Calculations on SbTeI (space group C2/m) with r2SCAN+rVV10 with independent particles and r2SCAN+rVV10's gap, at long wavelengths yield a Δn(ω→0) in the IPA of 0.659 and an independent-particle refractive index in the long-wavelength limit of 3.57.
With r2SCAN meta-GGA, we obtain for TiVP (space group Pnma) a root mean square Fermi velocity of 3.08 10⁵ m/s.
Calculations on TcSb2 (space group I4/mcm) with r2SCAN meta-GGA yield an average volume per atom of 20.2 Å³ per atom.
With r2SCAN+rVV10, we obtain for Sn2SBr2 (space group P-3m1) a magnetic moment of 0.00 μB per atom.
With r2SCAN meta-GGA, we obtain for Li2SrSiS4 (space group I-42m) a magnetic moment of 0.00 μB per atom.
Calculations on SrSbS2F (space group P21/m) with HSE06 hybrid DFT yield a computed Eg of 0.78 eV.
With r2SCAN meta-GGA, we obtain for LiMgNiGe (space group F-43m) a solar absorptivity of a planar surface of 45 %, a plasmonic quality factor −ε1/ε2 at 633 nm of 0.00, an optical reflectance for 633 nm light of 34 %, a visible light transmittance of a film 10 nm thick of 66 %, a difference in reflectivity between polarization directions at a wavelength of 633 nm of 0 points and an average interband ε2 from 800 to 2500 nm of 4.8.
With derived from perturbation theory for the dielectric response (r2SCAN), we obtain for ZrNb2O6F2 (space group Cm) a highest principal index of refraction of 2.36 and a largest principal value of Z*(Zr) of 7.41 e.
With a learned potential, Reuss's bound at 300 K, on a structure that the potential relaxed and DFT didn't, we obtain for LaPdSn (space group Imm2) a Reuss bulk modulus at 300 K from a machine-learning interatomic potential of 83.8 GPa.
Calculations on Na2Ge2Se5 (space group Cmcm) with HSE06 hybrid DFT yield a computed minimum direct band gap of 2.66 eV.
With r2SCAN+rVV10, we obtain for BaSnBrCl3 (space group P2_1/m) a ρ_calc of 4.36 g/cm³, an energy relative to competing phases of 42 meV atom⁻¹ and a cohesive energy of 3.84 eV atom⁻¹.
With r2SCAN+rVV10, we obtain for KBePO4 (space group Pna2_1) a frequency of the lowest Γ-point optical mode of 28 1/cm and a max. Gamma-point phonon frequency (incl. LO/TO splitting) of 1262 1/cm.
With r2SCAN meta-GGA, we obtain for MgRh2O4 (space group P2/m) (temperature: 300, grain: 20) a largest eigenvalue of κ_lat (r2SCAN, phonon BTE, T = 300 K) of 26.88 W m⁻¹ K⁻¹, a mean κ_lat at 300 K with no phonon–isotope scattering (r2SCAN phonon BTE) of 18.89 W m⁻¹ K⁻¹, a Γ_4ph/Γ_total of heat-carrying phonons at 300 K (r2SCAN, BTE) of 7 % and a MFP below which phonons contribute 50% of κ_lat at 300 K (r²SCAN, BTE) of 30.2 nm.
Calculations on Hg2Nb2O7 (space group P41212) with HSE06 hybrid DFT yield a computed Eg of 2.05 eV. As measured, Hg2Nb2O7 (Fd-3m) has a band gap of 1.8 eV (n-type electrode).
Calculations on rock salt MnO with r2SCAN+U yield a ρ_calc of 5.38 g/cm³. When it is measured, the density is 5.365 g/cm³ (manganosite, periclase group).
Calculations on KNaAl2Se4 (space group C2) with r2SCAN+rVV10 yield a min. optical phonon freq. of 38 1/cm, a max. Gamma-point phonon frequency (incl. LO/TO splitting) of 429 1/cm and an in-phase vibration frequency of Na and its periodic replicas of 110 1/cm.
Calculations on WOSBr6 (space group C2) with r2SCAN+rVV10 yield an average volume per atom of 28.0 Å³ per atom.
Calculations on KPH2S4 (space group Fdd2) with r2SCAN+rVV10 yield a bulk modulus K of 14 GPa.
With r2SCAN meta-GGA, we obtain for Ag2PbSiS4 (space group Ama2) an average volume per atom of 22.1 Å³ per atom.
With r2SCAN+rVV10, we obtain for La2ON (space group R-3m) a ρ_calc of 7.26 g/cm³, an energy relative to competing phases of -12 meV atom⁻¹, a cohesive energy of 6.47 eV atom⁻¹ and a D(EF) of 0.29 per eV per atom.
With HSE06 hybrid DFT, we obtain for ThAg2As2 (space group R-3m) a high-frequency dielectric constant of 16.05, a frequency of the lowest Γ-point optical mode of 72 1/cm and a max. Gamma-point phonon frequency (incl. LO/TO splitting) of 209 1/cm.
With linear response in r2SCAN, we obtain for RbIrAs (space group P4/nmm) an electron-phonon coupling parameter λel-ph of 0.33.
Calculations on Ca3AsN (space group P6_3/mmc) with r2SCAN+rVV10 yield a computed Eg of 0.97 eV.
With r2SCAN meta-GGA, we obtain for Sr2SnB6S12 (space group R-3) a magnetic moment of 0.00 μB per atom.
Calculations on Sr2Se2S (space group I4_1md) with r2SCAN+rVV10 yield a formation energy per atom of -1.85 eV atom⁻¹.
With optB86b-vdW, we obtain for Be(NH2)2 (space group I-42d) a formation energy per atom of -0.59 eV atom⁻¹.
Calculations on SnTe2 (space group I4/mcm) with r2SCAN+rVV10 yield an average volume per atom of 31.4 Å³ per atom.
With HSE06 hybrid DFT, we obtain for KZnSb (space group P6_3/mmc) a computed Eg of 1.42 eV.
Calculations on ZrPtGe (space group Pnma) with HSE06 hybrid DFT yield a computed Eg of 0.00 eV.
With HSE06 hybrid DFT, we obtain for Hg2GeSe4 (space group Pc) a computed minimum direct band gap of 1.24 eV. Experiment gives Hg2GeSe4 (low-temperature tetragonal, I-4) a band gap of 1.17 eV.
With r2SCAN meta-GGA, we obtain for Sn2SbTe (space group R-3m) an average volume per atom of 30.2 Å³ per atom.
With r2SCAN meta-GGA, we obtain for BiThO3(IO3) (space group Pca2_1) a high-frequency dielectric constant of 5.08.